First-principles data

formula	symmetry	case	theory	remark	result	measured
Y(SeO3)F	P21/c	(011) surface	r2SCAN+rVV10	about 0.8 eV more on a face of like energy	electron affinity χ from a semilocal functional 2.62 eV; ionisation energy I at the semilocal level 7.41 eV	-
CrCu63	Fm-3m	-	revTPSS	-	average volume per atom 11.3 Å³ per atom	-
B20 manganese monosilicide	-	-	r²SCAN	-	largest site-resolved magnetic moment 2.19 μB; magnetic polarization J 1.00 T; magnitude of the spin polarisation of the Fermi-level density of states 67 %; lowest energy among non-FM spin configurations, referenced to FM 59 meV per magnetic atom	ordered moment 0.4 μB (B20, for Mn, approximate, low-temperature helical phase), saturation magnetisation 0.188 T (field-induced saturation, low temperature)
Hg2CdSe2S	Cm	-	r2SCAN+rVV10	-	net magnetic moment μ 0.00 μB per atom	-
MgVO3	Pnma	(1 0 0) surface, on: cation	r2SCAN+U	with the H2O split	E_ads (H2O, metal/metalloid ion site) -1.75 eV; E_ads(CO) − E_ads(H2O) on a metal or metalloid ion 1.24 eV	-
Ca7Hf12SnO32	Cm	-	r²SCAN	-	bulk modulus B0 121 GPa	-
Ti7P4	C2/m	-	r²SCAN	the magnetic order is undecided	net magnetic moment μ 0.04 μB per atom	-
Ca19Ag8N7	Fm-3m	-	r²SCAN	-	formation enthalpy -0.61 eV atom⁻¹	-
Hg3BeSe4	I-42m	-	HSE06+D3	-	net magnetic moment μ 0.00 μB per atom	-
SnNbO4	C2/c	-	r²SCAN	-	modulus of rigidity 63 GPa; modulus of elasticity 159 GPa	-
Laves phase Ti2Ni3Si	-	(11-20) surface	r²SCAN	-	surface energy σ 2.48 J m⁻²	-
LuBiO3	R3c	-	r²SCAN	-	bulk modulus B0 59 GPa	-
GdBrF2	P21/m	-	r²SCAN	-	modulus of rigidity 29 GPa; modulus of elasticity 75 GPa	-
GdV2O4	Pnma	-	HSE	-	theoretical direct gap Eg^dir 0.76 eV	-
orthorhombic antiperovskite Ca3AsN	-	-	r2SCANh	-	theoretical direct gap Eg^dir 1.79 eV; theoretical E_gap with SO coupling 1.76 eV; calculated density 3.26 g cm⁻³; energy above the lowest-energy combination of other phases -136 meV atom⁻¹	-
Na2SnSe3	P21/c	(1 0 0) surface	r2SCAN+rVV10	-	ionization potential (IP) 4.90 eV	-
Ti4CN3	I4/mmm	(100) surface	r²SCAN	-	work function φ 3.03 eV	-
InSbTe3	P2/m	no spin	r2SCAN+rVV10	-	average volume per atom 32.1 Å³ per atom	-
Mg2Si2AsP3	C2	(30-1) surface	r²SCAN	-	r2SCAN molecular adsorption energy of H2 -0.13 eV	-
MgAg3Sn	Cmcm	-	r²SCAN	-	theoretical band gap Eg 0.00 eV	-
Ag8Sn3	P21/m	-	r²SCAN	-	modulus of rigidity 25 GPa; modulus of elasticity 68 GPa	-
Mn2Pd3Sn	C2/m	-	r²SCAN	-	average volume per atom 15.9 Å³ per atom	-
Ta2Sb4O11	P-1	-	r²SCAN	-	modulus of rigidity 39 GPa; modulus of elasticity 95 GPa	-
Zr2Ni2GaSb	R3m	-	r2SCAN+rVV10	-	formation enthalpy -0.80 eV atom⁻¹	-
Ti3ON	R3c	-	r²SCAN	-	modulus of rigidity 127 GPa; modulus of elasticity 322 GPa	-
SiTeS	P21/c	-	a fit to the RPA's screening (on r2SCAN's bands)	-	screening parameter 1.14 Å⁻¹	-
Sr2TmGaSe5	Cmc21	-	HSE	4f levels left out	theoretical band gap Eg 2.11 eV	-
Li2NiW2O8	P-1	-	r2SCAN+U	-	calculated density 7.04 g cm⁻³; energy above the lowest-energy combination of other phases -9 meV atom⁻¹	-
DyRhZn	Pnma	-	r²SCAN	4f levels left out	theoretical band gap Eg 0.00 eV	-
anatase titania	I41/amd	-	r2SCAN+U	-	modulus of rigidity 63 GPa; modulus of elasticity 170 GPa	TiO2 (phase not stated): shear modulus 113.54 GPa (single crystal, 298 K); TiO2 (rutile, P42/mnm): Young's modulus 293 GPa
Ca3Au3In	Cmcm	-	r²SCAN	-	theoretical band gap Eg 0.00 eV	-
SrCaAl4O8	Imm2	-	r²SCAN	-	modulus of rigidity 54 GPa; modulus of elasticity 137 GPa	-